First-principles data

## Br4 Ga1 I1 Mn1 (P-1, triclinic)
r2SCAN+U+rVV10 results
absolute value of the spin moment μ_S at the Mn site (SOC included): 4.56 μ_B

## Fe1 Ru1 Ta1 Ti1 (F-43m, cubic)
r2SCAN results
absolute value of the spin moment μ_S at the Fe site (SOC included): 1.70 μ_B

## Mn1 O8 Rb1 W2 (C2/m, monoclinic)
r2SCAN+U results
absolute value of the spin moment μ_S at the Mn site (SOC included): 3.31 μ_B

## Br4 Hg1 Mn1 (R-3m, rhombohedral)
r2SCAN+U+rVV10 results
absolute value of the spin moment μ_S at the Mn site (SOC included): 4.59 μ_B
total spin magnetic moment with spin-orbit coupling: 5.00 μB per formula unit

## Tl2Cr3S6 (C2/m)
r2SCAN results
absolute value of the spin moment μ_S at the Cr site (SOC included): 2.71 μ_B
total spin magnetic moment with spin-orbit coupling: 8.18 μB per formula unit

## Gd3 Sn7 (Cmmm, orthorhombic)
r2SCAN results
absolute value of the spin moment μ_S at the Gd site (SOC included): 7.13 μ_B

## Co3 O8 Te1 (R-3m, rhombohedral)
r2SCAN+U results
absolute value of the spin moment μ_S at the Co site (SOC included): 0.18 μ_B
total spin magnetic moment with spin-orbit coupling: 1.00 μB per formula unit

## F7 Np1 Rb3 (Cm, monoclinic)
r2SCAN+U results
absolute value of the spin moment μ_S at the Np site (SOC included): 2.48 μ_B
total spin magnetic moment with spin-orbit coupling: 2.87 μB per formula unit

## Rb5 S6 U1 (C2/m, monoclinic)
r2SCAN+rVV10 results
absolute value of the spin moment μ_S at the U site (SOC included): 0.17 μ_B
absolute value of the spin moment μ_S at the S site (SOC included): 0.14 μ_B
total spin magnetic moment with spin-orbit coupling: 1.00 μB per formula unit

## Se4 Te1 V1 (P-1, triclinic)
r2SCAN+rVV10 results
absolute value of the spin moment μ_S at the V site (SOC included): 0.90 μ_B

## Co2 Ta1 Ti1 (P4/mmm, tetragonal)
r2SCAN results
absolute value of the spin moment μ_S at the Ti site (SOC included): 0.16 μ_B
absolute value of the spin moment μ_S at the Ta site (SOC included): 0.16 μ_B
absolute value of the spin moment μ_S at the Co site (SOC included): 1.54 μ_B
total spin magnetic moment with spin-orbit coupling: 2.83 μB per formula unit

## Be2 F8 Tl1 W1 (R-3, rhombohedral)
r2SCAN+U results
absolute value of the spin moment μ_S at the W site (SOC included): 1.52 μ_B
total spin magnetic moment with spin-orbit coupling: 2.96 μB per formula unit

## Cu2AuCl6 (C2/c)
r2SCAN+U+rVV10 results
absolute value of the spin moment μ_S at the Cu site (SOC included): 0.32 μ_B
total spin magnetic moment with spin-orbit coupling: 1.00 μB per formula unit

## Co3 Mn4 Pt1 (Pmmm, orthorhombic)
r2SCAN results
absolute value of the spin moment μ_S at the Pt site (SOC included): 0.35 μ_B
total spin magnetic moment with spin-orbit coupling: 17.09 μB per formula unit

## RbV5Te8 (C2/m)
r2SCAN+rVV10 results
absolute value of the spin moment μ_S at the V site (SOC included): 2.08 μ_B
absolute value of the spin moment μ_S at the Te site (SOC included): 0.14 μ_B
total spin magnetic moment with spin-orbit coupling: 10.24 μB per formula unit

## Bi2 Ca6 Ni1 (P-62m, hexagonal)
r2SCAN+rVV10 results
absolute value of the spin moment μ_S at the Ni site (SOC included): 0.33 μ_B

## Bi1 Br8 Cs1 Mn2 (R32, rhombohedral)
r2SCAN+U+rVV10 results
absolute value of the spin moment μ_S at the Mn site (SOC included): 4.35 μ_B

## Ir1 Mg1 Ni1 Ta1 (F-43m, cubic)
r2SCAN results
absolute value of the spin moment μ_S at the Ni site (SOC included): 0.73 μ_B

## Ba2CrTaO6 (Fm-3m)
r2SCAN+U results
absolute value of the spin moment μ_S at the Cr site (SOC included): 2.44 μ_B

## Co3RhIr12 (P4/mmm)
r2SCAN results
absolute value of the spin moment μ_S at the Co site (SOC included): 2.00 μ_B

## Mn2 O8 Pa1 Y1 (C2, monoclinic)
r2SCAN+U results
absolute value of the spin moment μ_S at the Mn site (SOC included): 2.60 μ_B
total spin magnetic moment with spin-orbit coupling: 6.00 μB per formula unit

## Br8 Mn1 Rb1 Sn2 (P-1, triclinic)
r2SCAN+U+rVV10 results
absolute value of the spin moment μ_S at the Mn site (SOC included): 4.35 μ_B

## Ag1 Pd8 Pt2 (C2/m, monoclinic)
r2SCAN results
absolute value of the spin moment μ_S at the Pd site (SOC included): 0.21 μ_B
absolute value of the spin moment μ_S at the Pt site (SOC included): 0.25 μ_B
total spin magnetic moment with spin-orbit coupling: 2.10 μB per formula unit

## Cs5 F12 U2 (C2/m, monoclinic)
r2SCAN+U results
absolute value of the spin moment μ_S at the U site (SOC included): 1.99 μ_B
total spin magnetic moment with spin-orbit coupling: 4.77 μB per formula unit